Simulation summary

According to r2SCAN+SOC, a neutral lanthanum-site vacancy (next to 9 Te) in La4BiTe7 (P-4m2) (pure-element reservoirs, 24-atom supercell) (remark: doubtful: it includes the strain energy of another functional's geometry) has an E_form of 5.92 eV.
At the GGA-PBEsol level, a neutral Zn-on-Cd antisite in CdZn3Te4 (P-4m2) (32-atom cell, from the pure elements) shows an E_form of -0.05 eV.
According to GGA-PBEsol, a neutral barium-site vacancy (site 1 of 3) in Ba3Mn2CoO9 (R3m) (pure-element reservoirs, 30-atom supercell) has an E_form of 7.81 eV.
According to r²SCAN, a neutral tin-site vacancy (next to 3 Pd and 6 Pt) in PdPtSn (P31m) (pure-element reservoirs, 27-atom supercell) has an E_form of 2.42 eV.
According to SevenNet-l3i5 (machine-learned potential), a neutral titanium-site vacancy (site 2 of 3) in Ti3MoNi4Si4 (Pm) (pure-element reservoirs, 24-atom supercell) has an E_form of 2.60 eV.
According to LAK, a neutral interstitial hydrogen atom in magnesia (MgO) (Ibam) (Mg-rich limit, 48-atom supercell) (remark: doubtful: it includes the strain energy of another functional's geometry) has an E_form of 2.68 eV.
At the r2SCAN+rVV10 level, a neutral Al vacancy in RbKAlF5 (Pmmm) (32-atom cell, from the pure elements) shows an E_form of 17.96 eV.
According to optB88-vdW, a neutral Cu-on-Pt antisite (site 1 of 4) in Pt9CuZn2 (P4/mmm) (48-atom cell, from the pure elements) (remark: doubtful: it includes the strain energy of another functional's geometry) has an E_form of 0.02 eV.